Computed values

| Crystal | Symmetry | Theory | Formation energy [eV per atom] |
|---|---|---|---|
| Hf2GaC | R3m, No. 160 | RPA@r²SCAN | -0.8 |